First-principles data

compound	space group	system	functional	theoretical bandgap energy [eV]
HgGaAlS3Se	P1	ε_biax = -2% in the (010) plane	LDA	1.49
Rb2PdF5	P4/mmm	at a pressure of 7.5 GPa	GGA-PBEsol	0.00